formula & symmetry & case & theory & remark & result \\
\hline
CrIr₃ & Pm3̄m & (111)-oriented surface, t_film = 4.4 Å & BLYP & - & electronic density of states near the Fermi level (within about 0.2 eV) 1.493 states/eV per atom; largest atomic spin magnetic moment 1.630 Bohr magnetons \\
TaNb₂CrN₂ & P4/nmm & (100)-oriented surface, t_film = 7.6 Å & DFT (r2SCAN) & doubtful & electronic density of states near the Fermi level (within about 0.2 eV) 0.526 states/eV per atom; degree of spin polarisation around E_F 7.99 %; largest atomic spin magnetic moment 2.915 Bohr magnetons \\
Co₂Ag₂Cu & C2/m & (001)-oriented surface, t_film = 16.6 Å & HSE12s & - & electronic density of states near the Fermi level (within about 0.2 eV) 0.262 states/eV per atom; degree of spin polarisation around E_F -11.31 %; largest atomic spin magnetic moment 2.388 Bohr magnetons \\
Au₈CuGe₂ & C2/m & (010)-oriented surface, t_film = 5.3 Å & DFT-PBEsol & - & electronic density of states near the Fermi level (within about 0.2 eV) 0.303 states/eV per atom \\
Sc₅IrZn₄ & P4/mmm & (101)-oriented surface, t_film = 12.8 Å & r2SCAN+rVV10 & - & electronic density of states near the Fermi level (within about 0.2 eV) 0.703 states/eV per atom \\
Ti₃AgS₆ & R3̄ & - & DFT (LDA) & - & electronic density of states near the Fermi level (within about 0.2 eV) 0.438 states/eV per atom \\
BaPdAlSi₂ & I4̄m2 & (100)-oriented surface, t_film = 8.6 Å & DFT (r2SCAN) & - & electronic density of states near the Fermi level (within about 0.2 eV) 0.375 states/eV per atom \\
Nb₃WMo₂ & - & (010) film, ~8 Å slab cut parallel to {100} of the tetragonal parent structure, with Ta occupying the outermost Mo sites & hybrid DFT (HSE06) & - & electronic density of states near the Fermi level (within about 0.2 eV) 0.725 states/eV per atom \\
Pt2AgB & P21/m & (100) surface, 11.2 Å film & r2SCAN+SOC & - & electronic density of states near the Fermi level (within about 0.2 eV) 0.323 states/eV per atom \\
Ag₇Cu₂ & R3̄ & (0001)-oriented surface, t_film = 13.6 Å & DFT-PBEsol & - & electronic density of states near the Fermi level (within about 0.2 eV) 0.299 states/eV per atom \\
Pd2Au3Sn2 & C2/m & (100) surface, 13.8 Å film & hybrid DFT (HSE06) & - & electronic density of states near the Fermi level (within about 0.2 eV) 0.207 states/eV per atom \\
TiW₃ & Immm & (010)-oriented surface, t_film = 4.4 Å & MS-B86bl & - & electronic density of states near the Fermi level (within about 0.2 eV) 1.188 states/eV per atom \\